DFT results

- KNa3Al4Se6 (space group C2/m, no. 12): HSE theoretical band gap 2.6 eV
- Mn3RhAl4 (space group P2/m, no. 10): r²SCAN theoretical band gap 0.0 eV
- C16H20N2O8 (space group P-1, no. 2): HSE theoretical band gap 2.7 eV
- Ni2InP (space group Pmmn, no. 59): HSE theoretical band gap 0.0 eV
- strontium selenate (SrSeO4) (space group I4_1/amd, no. 141): HSE theoretical band gap 5.9 eV
- SrTeSe3 (space group Pnma, no. 62): HSE theoretical band gap 0.3 eV
- LaSnTe (space group P4/nmm, no. 129): HSE theoretical band gap 0.0 eV
- HfTaSe (space group P4/nmm): HSE theoretical band gap 0.0 eV